{"compound": "BaLaO", "space_group": "P4/nmm", "system": "neutral O vacancy, 24-atom cell", "method": "GAM", "density of states within about 0.4 eV of the Fermi energy [states/eV per atom]": 1.538}